Simulation summary

R-phase NiTi in P$\bar{3}$, applied [0001]–[1$\bar{1}$00] shear of +3.38%; DFT-HSE06; calculated electronic band gap: 0.0 eV; vs measured: unstrained NiTi (austenite, Pm-3m): band gap 0 eV (metallic, no gap)
monoclinic ordered Sr$_{2}$CaSn$_{0.5}$Ge$_{0.5}$S$_{4}$ in C2/m; DFT-r2SCAN (remark: doubtful); CBM effective mass: 0.45 m₀
tetragonal MgCu$_{2}$HfTe$_{4}$ in I$\bar{4}$2m; DFT-PBEsol; incompressibility: 52 GPa
monoclinic Co$_{3}$CuNi$_{4}$ in Cm; EAM (force field); incompressibility: 174 GPa
La3Rh4Ge4 in Immm, -1.5% biaxial strain in the (001) plane; DFT-r2SCAN; volume: 20 A^3/atom
La4NiPdN4 in Cmmm, +3.6% biaxial strain in the (001) plane; DFT-PBEsol; N(E) within ~0.2 eV of E$_{F}$: 0.233 states/eV per atom; strain energy: 31.79 meV/atom; direction-averaged in-plane stress σ$_{ip}$ (positive for tension): 7.838 GPa
hexagonal Pd$_{5}$Cu in P$\bar{6}$2m; DFT-HSE06; formation energy per atom: 0.0 eV atom⁻¹
rhombohedral Pt$_{3}$Ni$_{4}$ in R3; EAM (force field); lowest zone-center optical phonon frequency (negative if imaginary): 87.36 cm^-1